Calculated properties

compound, symmetry, case, method, remark, ρ0 [μΩ-cm], residual resistivity per unit defect concentration [μΩ cm per % of sites]
W, Im-3m, "Zn randomly substituted for W, c = 3.0/100 per lattice site, no phonons, direction-averaged", r2SCAN + Kubo-Greenwood on PBEsol geometries, "spin-orbit coupling, which is left out, would probably raise it", 25.8, 8.6